Compound, Symmetry, Case, Method, Result
TiSiO4 (titanium orthosilicate), No. 216, on the lattice of GeSiO4, DFT (r2SCAN), avg. NN distance r_NN 1.602 Å; mean distance d_avg of the 4 nearest atoms from the Ti site 1.745 Å
Zn2GeO4 (zinc germanate), No. 227, on the lattice of Zn2SnO4, DFT-PBE, avg. NN distance r_NN 1.960 Å; mean distance d_avg of the 4 nearest atoms from the Ge site 1.862 Å